Computed values

r²SCAN+rVV10 predicts that one H2 molecule in glassy SiO_x at x = 1.75 (Si<sub>40</sub>O<sub>70</sub> structural model) (diffusion bottleneck of a single cell, in an Si8O7 ring, centered 2.58 Å from the closest atom of the guest-free glass, closest contact d(H–O) = 2.63 Å) (remark: not checked against measurements; the glass is a bond-switching model) has a permeation energy barrier ΔE<sub>perm</sub> (top of the easiest pathway through the glass, with the free gas as zero) of 0.10 eV, a diffusion energy barrier ΔE<sub>diff</sub> (top of the easiest pathway through the glass, with the lowest-energy site as zero) of 0.25 eV and a ZPE-corrected minus uncorrected permeation barrier of 0.07 eV. rev-vdW-DF2 on r²SCAN+rVV10 geometries gives one H2 molecule in organosilicate glass (SiCOH) with two methyl groups to three Si (modelled as Si27C18O45H54) (at one cell's bottleneck, centred 1.9 Å from the nearest atom of the undisturbed glass, closest contact H to H 2.34 Å) (remark: not checked against measurements; the glass is a bond-switching model) a permeation energy barrier ΔE<sub>perm</sub> (top of the easiest pathway through the glass, with the free gas as zero) of 0.01 eV and a diffusion energy barrier ΔE<sub>diff</sub> (top of the easiest pathway through the glass, with the lowest-energy site as zero) of 0.15 eV. r²SCAN on r²SCAN+rVV10 geometries predicts that one HF molecule in Si<sub>44</sub>N<sub>62</sub>H<sub>26</sub> model of a-SiN:H with 20% hydrogen content (diffusion bottleneck of a single cell, in an Si8N8 ring, centered 1.42 Å from the closest atom of the guest-free glass, closest contact d(H–N) = 1.31 Å) (remark: not checked against measurements; the glass is a bond-switching model; for the intact gas, which may also react with the glass; one of the path's saddles is unconfirmed, so the barrier may be too low) has a permeation energy barrier ΔE<sub>perm</sub> (top of the easiest pathway through the glass, with the free gas as zero) of 0.35 eV and a diffusion energy barrier ΔE<sub>diff</sub> (top of the easiest pathway through the glass, with the lowest-energy site as zero) of 0.97 eV. r²SCAN on r²SCAN+rVV10 geometries gives one CH4 molecule in amorphous SiO<sub>2</sub> (low density) (remark: not checked against measurements; the glass is a bond-switching model) an overall permeation barrier along the optimal minimum-energy path (MEP) through the glass, referenced to the isolated gas species (5-cell median) of 0.33 eV and a median diffusion barrier over 5 cells (highest point on the lowest-barrier path through the glass, relative to the lowest-energy site) of 0.46 eV.